Calculated properties

* Rh4WZn3 in P4/mmm, neutral Zn-site vacancy: r2SCAN with the RPA's correction energy of a vacancy of Zn with the RPA's correction 1.64 eV
* ZnTe in F-43m, neutral Zn vacancy: r2SCAN with the RPA's correction energy of a vacancy of Zn with the RPA's correction 2.97 eV
* B2 AuZn, neutral Zn-site vacancy: r2SCAN with the RPA's correction energy of a vacancy of Zn with the RPA's correction 0.94 eV